{"formula": "cristobalite-like germanium(IV) selenide", "sg": "I-42d", "case": "interstitial B atom", "xc": "DD-RSH-CAM", "remark": "a lower state may be missing; a further charge may be stable; this method missed its lab check", "lowest stable charge [e]": -3}
{"formula": "a Si vacancy near the interface of Al2O3 on 4H-SiC(0001)", "case": "4.0 Å into the 4H-SiC from interface 2, the C face, (000-1), of 4H-SiC against Al2O3, at a site bonded to 4 C, Fermi level at the VBM of 4H-SiC, against Si", "xc": "r2SCAN", "remark": "one site in one model; the defect moves or rebonds away from this site; includes a wider rearrangement of the stack; involves a charge that breaks a bond of the interface's own; not converged with the cell's size; not checked against measurements", "formation energy (charge -2) [eV]": 9.21, "formation energy (charge -3) [eV]": 9.47}
{"formula": "2H-MoS2 (space group P63/mmc) with Sb replacing 1% of the S atoms (3.7×10²⁰ cm⁻³)", "case": "bulk layered compound, periodic impurities in the neutral charge state, lattice vectors from r2SCAN+rVV10 before doping, SOC off", "xc": "r2SCAN on r2SCAN+rVV10 geometries", "remark": "not checked against measurements", "shift of the valence band edge on doping (aligned at the host's cores) [eV]": 0.040, "spectral weight kept by the valence band edge [%]": 97, "share of the valence band edge on Sb [%]": 1.7, "shift of the conduction band edge on doping (aligned at the host's cores) [eV]": 0.004, "spectral weight kept by the conduction band edge [%]": 98, "share of the conduction band edge on Sb [%]": 0.3}
{"formula": "anatase (titanium(IV) oxide)", "case": "Ni-on-Ti substitution, charge +1, spin 1/2, about Cs symmetry, nucleus: Ni with 6 O at 1.84 to 1.88 Å, part of the defect, 1.84 Å from the atom with the most spin", "xc": "HSE06", "remark": "transition-metal guests' couplings missed their lab check; a lower, rearranged state exists", "principal ⁶¹Ni hyperfine value (smallest in size) [MHz]": 13.9, "principal ⁶¹Ni hyperfine value (middle in size) [MHz]": 15.5, "principal ⁶¹Ni hyperfine value (largest in size) [MHz]": 25.4, "core-polarization part of the isotropic ⁶¹Ni hyperfine coupling [MHz]": -2.23}
{"formula": "protonolysis reaction WCl6(g) + CH3CH2OH(g) → W(CH3CH2O)Cl5(g) + HCl(g)", "xc": "transition-state theory with Eckart tunneling on r2SCAN-D4//ωB97X-D3(BJ) (ωB97X-V for some structures)", "remark": "the same calculation in ωB97M-V missed its lab check on rates; part of the path wasn't followed, so the barrier may be higher", "log10 of the rate constant in cm³ molecule⁻¹ s⁻¹ (100 °C, high-pressure limit)": -22.1, "log10 of the rate constant in cm³ molecule⁻¹ s⁻¹ (200 °C, high-pressure limit)": -20.4, "log10 of the rate constant in cm³ molecule⁻¹ s⁻¹ (300 °C, high-pressure limit)": -19.3, "log10 of the rate constant in cm³ molecule⁻¹ s⁻¹ (400 °C, high-pressure limit)": -18.5}
{"formula": "β-Ga2O3", "sg": "C2/m", "case": "Sn on Ga's site next to Zn on Ga's site, in its lowest form at each charge", "xc": "DD-r2SCAN", "remark": "the supercell may bias an open shell's anisotropy; not checked against measurements", "slope of the formation energy with tensile biaxial strain in the (001) plane (charge +1, Fermi level at the valence band top) [meV/%]": -151, "slope of the formation energy with tensile strain under uniaxial stress along [100] (charge +1, Fermi level at the valence band top) [meV/%]": -22}
{"formula": "bare monoclinic HfO2(-111)", "case": "surface Hf atom (bonded to 6 O, and to N of the adsorbate; 0.8 Å below the adsorbate-free surface's top heavy atom; one of 2 alike) beside intact adsorbed Ta(NMe2)5, coverage 0.76 per nm²", "xc": "r2SCAN ΔSCF on r2SCAN+rVV10 geometries", "remark": "its lab check passed, but had no case like this; partly dissociated, with a bond stretched by over 18%; less sure for a transition metal in a compound", "core-level Hf 4f7/2 binding-energy shift (relative to the substrate's own line) [eV]": -0.12, "initial-state part of the Hf 4f7/2 shift (relative to the substrate's own line) [eV]": -0.08, "final-state (screening) part of the Hf 4f7/2 shift (relative to the substrate's own line) [eV]": -0.04}
{"formula": "gallium zinc oxide (amorphous, 2 Ga per 1 Zn)", "case": "Ga atom (bonded to 4 O; 2.71 Å from the defect) at an O vacancy holding one H (charge +1; as H on metal; the missing O was bonded to 3 Ga; nearest metals Ga at 1.6 Å, Ga at 2.2 Å, Ga at 2.7 Å, Zn at 3.2 Å and Ga at 3.5 Å)", "xc": "HSE06 on r2SCAN geometries", "remark": "such values missed their lab check; a learned potential made the glass", "quadrupole coupling C_Q of ⁷¹Ga [MHz]": 42.7}
{"formula": "gas-phase dissociation LaCl2(OtBu)⁻ → LaCl(OtBu)⁻ + Cl", "xc": "ωB97M-V//ωB97X-D3(BJ)", "remark": "not checked against measurements", "dissociation energy at 0 K [eV]": 5.38}
{"formula": "indium gallium oxide (amorphous, 1 In per 5 Ga)", "case": "O atom (bonded to 3 Ga; 3.39 Å from the defect) at interstitial H (charge +1; as a hydroxyl; nearest metals Ga at 2.4 Å, Ga at 2.5 Å, Ga at 2.6 Å, Ga at 2.8 Å and Ga at 3.1 Å)", "xc": "r2SCAN", "remark": "such values missed their lab check; a learned potential made the glass; includes a lasting rearrangement of the glass", "quadrupole coupling C_Q of ¹⁷O [MHz]": 4.78, "field-gradient asymmetry η": 0.09}
{"formula": "MgZn3Se4", "sg": "P-43m", "case": "Ca on Zn's site, an ordered alloy", "xc": "HSE06", "distance from the Ca atom to its nearest neighbour, Se (charge 0) [Å]": 2.73, "displacement of the Ca atom from the lattice site (charge 0) [Å]": 0.03}
{"formula": "RuCl4 + Si2H6 → RuHCl3 + SiH3SiH2Cl (gas-phase ligand exchange)", "xc": "transition-state theory with Eckart tunneling on CCSD(T)//ωB97X-D3(BJ) (ωB97X-V for some structures)", "remark": "not checked against measurements; a ground state's spin is unsure; a lower saddle may exist; its basis overbinds saddles with such heavy atoms, so the barrier is probably too low", "log10 of the rate constant in cm³ molecule⁻¹ s⁻¹ (100 °C, high-pressure limit)": -21.2, "log10 of the rate constant in cm³ molecule⁻¹ s⁻¹ (200 °C, high-pressure limit)": -19.7, "log10 of the rate constant in cm³ molecule⁻¹ s⁻¹ (300 °C, high-pressure limit)": -18.6, "log10 of the rate constant in cm³ molecule⁻¹ s⁻¹ (400 °C, high-pressure limit)": -17.9}
{"formula": "wet-chemical oxidation of the Ge-Ge bond in a GeH2(GeH3)-GeH3 cluster representing germanium by aqueous HO2⁻", "case": "oxidation by a one-step mechanism, 1 mol dm⁻³ etchant, 4 explicit water molecules added", "xc": "ωB97M-V/SMD//B3LYP-D4", "remark": "this method missed its lab check; probably too high, as this functional overestimates saddles with a long O-O bond; ωB97M-V's barriers for Ge and SiGe are far above those from measured etch rates", "gas-phase electronic part of the Gibbs energy barrier at 25 °C [kJ/mol]": -3.1, "continuum solvation part of the Gibbs energy barrier at 25 °C [kJ/mol]": 77.8, "zero-point part of the Gibbs energy barrier at 25 °C [kJ/mol]": 1.0, "thermal enthalpy part of the Gibbs energy barrier at 25 °C [kJ/mol]": 3.8, "entropic (-TΔS) part of the Gibbs energy barrier at 25 °C [kJ/mol]": 43.8}
{"formula": "non-crystalline GeSe", "case": "reaction Ge-Se + H2O → Ge-OH + H-Se of one molecule with one Ge-Se bond, lowest identified by screening such bonds", "xc": "r2SCAN on r2SCAN+rVV10 geometries", "remark": "barely checked against measurements; a learned potential made the glass; probably about 0.2 eV too low, to judge by coupled cluster on molecules", "transition-state energy (relative to the free gas and the empty glass) [eV]": 0.64}
{"formula": "m-zirconium(IV) oxide", "case": "Pt-on-Zr substitution, charge state -1, total spin 1/2, approximate point group C1", "xc": "HSE06", "remark": "this charge is never the stable one", "net spin on all the O atoms [electrons]": 0.30, "net spin on all the Pt atoms [electrons]": 0.66, "net spin on all the Zr atoms [electrons]": 0.04}
{"formula": "wurtzite-phase Ga0.67Sc0.33N (0001) layer between two grounded Ti-terminated TiB2 (0001) contacts", "case": "8 cation monolayers (ML), ordered zigzag-chain arrangement of the rarer cation, AlB2-type TiB2 lattice-matched to the film by strain, one domain", "xc": "LDA on r2SCAN+rVV10 geometries", "remark": "not checked against measurements; the electrode is strained by up to 5.3%; an interface reacted; rough, as the potential in the film isn't linear", "out-of-plane electric field in the film (negative if it opposes the polarization) [MV/cm]": 1.9}